We ran RPBE at r²SCAN's lattice on the H–N complex (H_i–N_i) in Si (charge 0, C1 symmetry, local vibrational mode: the 2nd highest of 4, a bend or wag of H across its bond to N) (remark: the structure may be metastable in r2SCAN) and found that its vibrational wavenumber in the harmonic approximation using a cell with 64 sites and a single k point is 1180 1/cm.
When the band of the symmetric Si-C stretch of CH3 bonded to Si (mixed with the rock of CH3 bonded to Si; 2 modes per cell) at the reacting site after the step N-H* + SiMe3(NMe2) → N-SiMe2(NMe2)* + CH4 on β-Si3N4(0001) (NH2: 6.0 nm⁻², NH: 6.0 nm⁻²) (1.5 nm² cell) is calculated with rev-vdW-DF2 (remark: such values missed their lab check in r2SCAN+rVV10; the product may have lower forms), the intensity-weighted centroid of the harmonic frequencies is 674 1/cm.
When the band of the wag of NH2 bonded to Al (mixed with the torsion of NH2 bonded to Al; 5 modes per cell) at the reacting site before the step N-H* + MoO2Cl2 → N-MoO2Cl* + HCl on AlN(10-10) fully covered with Al–NH2 and N–H groups (one adsorbate per top-layer Al or N) (0.9 nm² cell) is calculated with rev-vdW-DF2 (remark: less sure, as it couples to atoms that were held), the intensity-weighted centroid of the harmonic frequencies is 634 1/cm.
We ran GGA-PBEsol on the band of the Mo-O stretch of O bonded to Mo and Ru (one mode per cell) at the reacting site after the step MoO2Cl2 → MoOCl2* + O* on bare Ru(0001) (1.0 nm² cell) (remark: such values missed their lab check in r2SCAN+rVV10; the product may have lower forms) and found that its ν̃_harm is 787 1/cm.
We ran RPBE at r²SCAN's lattice on the H–O complex (H_i–O_i) in monoclinic ZrO2 (P2_1/c) (charge +1, at a 3-fold site of O, C1 symmetry, local vibrational mode: the 2nd highest of 3, shared by the defect's O and H) (remark: its lab check passed, but had no case like this) and found that its ν_harm is 867 1/cm.
When the band of the symmetric N-H stretch of weakly hydrogen-bonded NH2 bonded to Ga (6 modes per cell) on GaN(0001), with NH2 on three in four of the top Ga atoms and NH3 on the rest (1.0 nm² cell) is calculated with GGA-PBEsol (remark: the slab has an unscreened polarization field), the intensity-weighted centroid of the harmonic frequencies is 3326 1/cm.
When the band of the antisymmetric C-H stretch of CH3 bonded to C (5 modes per cell) at the reacting site after the step N-H* + Hf(NEtMe)4 → N-Hf(NEtMe)3* + HNEtMe on α-cristobalite SiO2(101) with 4.9 NH2 per nm² (1.6 nm² cell) is calculated with r²SCAN+rVV10 (remark: such values missed their lab check in r2SCAN+rVV10; one of several forms of this termination; the product may have lower forms), the intensity-weighted centroid of the harmonic frequencies is 3086 1/cm, the Morse-corrected vibrational frequency is 2957 1/cm and the harmonic wavenumber after deuteration (H → D) is 2285 1/cm.
We ran rev-vdW-DF2 on the band of the rock of CH3 bonded to N (mixed with the antisymmetric N-C stretch of CH3 bonded to N; skeletal bend at Hf bonded to N and six O; the 3rd highest in wavenumber of 3 such; one mode per cell) at the reacting site after the step SiMe3(NMe2) → SiMe3* + NMe2* on bare monoclinic HfO2 (-111) slab (1.3 nm² cell) (remark: such values missed their lab check in r2SCAN+rVV10; the product may have lower forms) and found that its ν̃_harm is 1012 1/cm.